DFT results

MoSe2, sheet, +1% biaxial strain in its plane; DFT (PBEsol); lowest zone-centre optic mode frequency (negative when imaginary) 167.0 1/cm